Simulation summary

(010)-oriented AlInPAs surface (Cm), 10.2 Å film
functional: WC
ionization energy: 5.20 eV

zirconium nickel silicide ZrNi2Si2 (I4/mmm)
functional: BLYP
density of states within about 0.4 eV of the Fermi level: 0.606 states/eV per atom

barium strontium lead telluride BaSr7Pb2Te10 (Amm2)
functional: r²SCAN
hole mass (harmonic mean over directions): 0.258 m_e
energy of mixing from Sr4PbTe5 and Ba4PbTe5 in the I4/mmm structure: 6.112 meV/atom

Hf-Zr-Ru-Co compound HfZr3Ru4Co16 (P-43m)
functional: r²SCAN
formation energy: -0.19 eV/atom

hafnium silicide Hf3Si (I4/mmm)
functional: PBEsol
density of states within about 0.2 eV of the Fermi level: 0.768 states/eV per atom
mean Fermi velocity: 3.525 10⁵ m/s

CdHg2Te3 (F222)
functional: PBEsol
density of states within about 0.4 eV of the Fermi level: 0.369 states/eV per atom

Ti-Nb-Al compound TiNbAl2 (P4/mmm)
functional: HISS
density of states within about 0.4 eV of the Fermi level: 0.422 states/eV per atom

titanium tin tantalum selenide TiSnTaSe6 (P3m1)
functional: HSE06+D3(BJ)
density of states within about 0.4 eV of the Fermi level: 0.210 states/eV per atom

ZnBeSi2As4 (I-4)
functional: PBEsol
elastic constant C33: 126.8 GPa
elastic constant C44: 63.93 GPa
highest zone-centre vibration of the computed cell: 515.9 cm⁻¹
Poisson's ratio (Hill average): 0.235
longitudinal speed of sound in a polycrystal: 5.724 km/s
transverse speed of sound in a polycrystal: 3.370 km/s

calcium bismuth oxide Ca4Bi2O (I4/mmm)
functional: r²SCAN
calculated band gap: 1.20 eV

Au-Ag-Al compound Au5Ag4Al (P4/mmm), (110) face, 4.2 Å film
functional: r²SCAN
density of states within about 0.2 eV of the Fermi level: 0.321 states/eV per atom

Fe-Co compound Fe3Co (I4/mmm), neutral interstitial oxygen, 32-atom cell, Fe-rich
functional: PBEsol
formation energy: 0.21 eV